Computed values

According to PBEsol, SnGe5 (space group Imm2) (+4.5% biaxial strain in the (010) plane) has a calculated electronic band gap of 0.00 eV.
At the HSE06 level, SnCaI4 (space group C2/m) shows a calculated electronic band gap of 2.80 eV.
According to PBEsol, Ge3SeTe2 (space group P3m1) (+1.2% biaxial strain in the (0001) plane) has a cell volume per atom of 25.0 Å³/atom.
At the LDA level, Hg3PbTe4 (space group P-43m) shows an E_form of -0.08 eV per atom.
At the PET-MAD-S 1.6+D3(BJ) (machine-learned potential) level, ordered In0.25Ga0.75Te0.5S0.5 (space group P3m1) (applied [1-100]–[11-20] shear of +1.12%) (remark: without LO-TO splitting) shows a highest optical phonon frequency at Γ of 311 cm^-1.
According to r2SCAN, Sn2CuAu2Ni (space group Immm) (+2.25% [001] uniaxial strain, lateral dimensions fixed) has a DOS near E_F (about ±0.2 eV) of 0.418 states/eV per atom, a ΔE vs. the undeformed cell of 5.285 meV atom⁻¹ and a σ_uniaxial (tensile > 0) of 4.076 GPa.
At the r2SCAN+D4 level, Al2Ga4P3As3 (space group P-4m2) (uniaxial strain ε = +4.5% along [100]) shows a cell volume per atom of 21.8 Å³/atom.
According to r2SCAN, Al3ZnCa2 (space group R-3m) has a cell volume per atom of 20.7 Å³/atom.